DFT results

Within rev-vdW-DF2//r²SCAN+rVV10, the reaction Mg* + 2 F* + 2 HCl(g) → Mg vacancy + MgCl2(g) + 2 HF(g) at a top Mg atom (originally bonded to 3 O and 3 F) on fluorinated MgO(111), with 13.1 F per nm² (1.22 nm² supercell) (remark: r2SCAN+rVV10 missed its lab check on which materials etch) is found to have an overall reaction energy per atom removed of 6.02 eV.
Within rev-vdW-DF2, SiH₃Cl* → SiH₂Cl* + H* on Si-terminated C54-TiSi₂(111) with preadsorbed CH₃ at 10.3 nm⁻² (supercell area of 1.36 nm²) (remark: this method missed its lab check on clean surfaces' barriers; the surface itself rearranges; the layer rearranges into a lower form than its reference; the layer has a lower arrangement that the search missed; counts from the reactant's rearranged layer; the top may be too high, as its layer is in a higher form than the reactant's; may include a further rebuilding of the surface; the barrier may be too low, as DFT didn't follow the whole path) is found to have an activation barrier from the adsorbed reactant of 1.90 eV.
Within HSE06 on r²SCAN+rVV10 geometries, nitrogen substituted on the oxygen site at the 180° domain wall on (010) in ferroelectric Pca2_1 ZrO₂ (tetragonal order retained and polar layers in registry across the DW, defect charge -1, site (0.25, 0.25, 0.25) of the nonpolar reference cell, O site coordination 4, 1 defect/54 Å² of DW, DW propagation by intra-tetrahedral O displacement) (remark: not checked against measurements; uncorrected for its images' field, which can attract the wall) is found to have a barrier for the wall to step through the defect (easier direction) of 0.252 eV, a barrier for the wall to step through the defect (harder direction) of 0.253 eV, a highest overall climb for the wall to pass the defect (easier direction) of 0.275 eV and a highest overall climb for the wall to pass the defect (harder direction) of 0.275 eV.
A Ga atom (bonded to 4 O; 2.42 Å from the defect) at interstitial H (charge +1; as a hydroxyl; nearest metals Ga at 2.4 Å, In at 2.6 Å, In at 2.6 Å, In at 2.7 Å and In at 2.9 Å) in amorphous In-Ga oxide (In:Ga = 1:1) was studied in r²SCAN (remark: such values missed their lab check; a learned potential made the glass), where its quadrupole coupling C_Q of ⁷¹Ga equals 11.3 MHz and its field-gradient asymmetry η equals 0.86.
Within HSE, Pd adatom on free-standing monolayer GaS (remark: a hybrid suits the metal reservoir poorly; not checked against measurements) is found to have a formation energy when neutral (from fcc Pd) of 1.45 eV.
Within transition-state theory on RPBE//r²SCAN+rVV10, the ligand transfer Cl* + Al(CH3)3 → CH3* + AlCl(CH3)2, which hands CH3 to a top La atom (originally bonded to 8 Cl) on (10-10) LaCl₃ (1.96 nm² supercell) (remark: r2SCAN+rVV10 missed its lab check on barriers; a lower path may exist) is found to have a log10 of the rate of crossing the barrier in s⁻¹ (from the gas at 1 Torr, per free site, 150 °C) of -20.1, a log10 of the rate of crossing the barrier in s⁻¹ (from the gas at 1 Torr, per free site, 250 °C) of -16.5 and a log10 of the rate of crossing the barrier in s⁻¹ (from the gas at 1 Torr, per free site, 350 °C) of -14.0.
CH₃CH(CH₃)OH coadsorbed with EtCp on Rh(111) (EtCp preadsorbed at 1.9 nm⁻²) (supercell area of 1.57 nm²) was studied in RPBE//rev-vdW-DF2 (remark: the same calculation in rev-vdW-DF2 missed its lab check on clean surfaces), where its adsorption energy (negative if bound) equals 0.06 eV.
Within r²SCAN, an O atom (bonded to 4 In at 2.10 to 2.42 Å) in amorphous InGaZnO_x (In/Ga/Zn molar ratio 5/1/3) (pristine, quenched model 5) (remark: such values missed their lab check; a learned potential made the glass) is found to have a quadrupole coupling C_Q of ¹⁷O of 0.95 MHz and a field-gradient asymmetry η of 0.43.
Within r²SCAN+rVV10//rev-vdW-DF2, the reaction Ru(acac)2(CO)2* → Ru(acac)2(CO)* + CO* on Ru(0001) precovered with 3.8 NH per nm² (1.59 nm² cell, acac: acetylacetonate) (remark: the same calculation in rev-vdW-DF2 missed its lab check on clean surfaces' barriers; any barrier to entering the layer is left out) is found to have an energy of the transition state relative to the gas-phase reactant of -2.79 eV.
gaseous WOCl4(py) (name: tetrachlorooxo(pyridine)tungsten) was studied in ωB97X-D3(BJ), where its Hirshfeld charge on the W atom equals 0.63 e, its Hirshfeld charge on the O atom equals -0.23 e, its Hirshfeld charge on each Cl atom equals -0.15 e and its Hirshfeld charge on the pyridine ligand equals 0.19 e.
Within r²SCAN with HSE06 band edges, Co on B's site in zinc-blende BP (space group F-43m) (remark: unreliable, as a larger cell changes the relaxation energy greatly; this method missed its lab check on levels) is found to have a relaxation energy (electron capture at charge +1) of 0.31 eV.
A C atom (bonded to H, O and 2 C) of intact adsorbed iPrOH on HfO₂ (amorphous, 6.7 surface F per nm²) (adsorbate coverage of 0.84 per nm²) was studied in r²SCAN ΔSCF on r²SCAN+rVV10 geometries (remark: not checked against measurements; one small patch, and a learned potential made the glass; the surface is metastable, as it has a lower form; a bond of the surface opens), where its core-level C 1s binding-energy shift (relative to C bonded to H, O and 2 C in gaseous iPrOH) equals 0.30 eV, its initial-state part of the C 1s shift (relative to C bonded to H, O and 2 C in gaseous iPrOH) equals 1.34 eV and its final-state (screening) part of the C 1s shift (relative to C bonded to H, O and 2 C in gaseous iPrOH) equals -1.04 eV.
interstitial Ti in amorphous AlN (+1 charge state, Fermi level at the middle of the gap, averaged over supercells using the most stable site in each) was studied in r²SCAN+rVV10 on r²SCAN geometries (remark: not checked against measurements; a learned potential made the glass; an electronic state is unsure), where its solution energy (against bulk Ti) equals 0.12 eV and its solution energy (against a free Ti atom) equals -4.76 eV.
Au substituting for Ru in amorphous Ru₇₂B₂₈ (mean of the per-site values) was studied in RPBE on r²SCAN geometries (remark: not checked against measurements; a learned potential made the glass; some hops end in hardly any well; sites were chosen for an easy hop of the host's atom), where its barrier to hop into a neighbouring Ru vacancy equals 0.47 eV.
The reaction Ga-O + H2O → Ga-OH + H-O of one molecule with one Ga-O bond in amorphous phase of InGaZnO₄ (3 typical bonds, averaged) was studied in rev-vdW-DF2 on r²SCAN+rVV10 geometries (remark: the same calculation in r2SCAN+rVV10 missed its lab check on reaction energies; a learned potential made the glass; the search is unsure in glasses with a metal; many such bonds gave no path; at some sites the attacked bond doesn't fully break; at some sites it includes a lasting rearrangement of the glass), where its reaction energy (from the free gas and the empty glass, negative if favourable) equals 0.82 eV.
Within harmonic transition-state theory on RPBE//rev-vdW-DF2, SiH₃CH₃(ads) → SiH₂CH₃(ads) + H(ads) on Si-terminated CoSi₂(111), acac-precovered at 3.4 nm⁻² (1.49 nm² cell, acac: acetylacetonate) (remark: the surface itself rearranges; the layer has a lower arrangement that the search missed; the reactant is unbound in this method, so this means little) is found to have a log10 of the forward rate constant in s⁻¹ (200 °C) of -12.4, a log10 of the forward rate constant in s⁻¹ (300 °C) of -8.3 and a log10 of the forward rate constant in s⁻¹ (400 °C) of -5.5.